Calculations on YAg8Mn7F48 (space group P1, #1) with r2SCAN+U yield an atomic volume of 13.1 Å^3/atom.
Calculations on Sc18Hf4Zn41 (space group P1, #1) with DFT-r2SCAN yield a formation energy from the elements of -0.36 eV per atom.
Calculations on a (10-12)-oriented surface of FeNi5Ge3 (space group P63/mcm, #193) with DFT-r2SCAN yield a surface energy per unit area of 1.51 J m⁻².
With optB86b-vdW, we obtain for Bi5SbO8(NO3)4 (space group P2, #3) a magnetic moment of 0.00 μB per atom.